Calculated properties

Calculations on Mn on Ca's site in CaCN2 (space group R-3m) with r2SCAN with HSE06 band edges yield a no. of unpaired e⁻ (charge +2) of 3, a no. of unpaired e⁻ (charge +1) of 4 and a no. of unpaired e⁻ (charge 0) of 5.
With r²SCAN, we obtain for a (211)-oriented body-centered cubic Mg surface (terminated by a half layer of Mg over Mg) a vacuum work function of 3.71 eV. Experiment gives Mg (phase not stated) a work function of 3.66 eV (polycrystal or average over low-index faces).
Calculations on a neutral carbon vacancy in C34H18O20Sr5 (space group P-1) (2i site at (0.26, 0.48, 0.58), C-rich conditions) with r2SCAN+rVV10 yield a total magnetic moment change ΔM of 0.0 μ_B.
With HSE06, we obtain for chlorine hopping between interstitial positions in SnO (space group P4/nmm) (tetragonal, 1- charge state) a migration barrier in the (0 0 1) plane of 0.09 eV.